Simulation summary

| crystal | symmetry | method | computed gap between filled and empty levels [eV] |
|---|---|---|---|
| Ru4GeSi3 | R3 | vdW-DF-cx | 0.175 |